## tetragonal Ba2AuGaF8 (space group No. 99)
PBE+D3(BJ) results
volume per atom: 16.4 Å3/atom

## orthorhombic TiHfO4 (space group No. 65), (001) biaxial strain, ε = +0.8%
DFT (LDA) results
harmonic mean of the directional hole effective masses: 2.089 m_0
elastic strain energy: 1.609 meV per atom
average in-plane stress (σxx + σyy)/2 (tensile > 0): 3.219 GPa

## trigonal Cd2Zn2S3Se (space group No. 156)
Stillinger-Weber (force field) results
polycrystalline shear modulus in the Voigt-Reuss-Hill approximation: 39.50 GPa
VRH-averaged elastic modulus E: 99.92 GPa
stiffness matrix element C11: 124.0 GPa
stiffness matrix element C12: 45.24 GPa
stiffness matrix element C13: 41.24 GPa
stiffness matrix element C33: 133.8 GPa

## tetragonal HfZr2SnO8 (space group No. 82)
DFT-PBEsol results
formation energy per atom: -3.06 eV/atom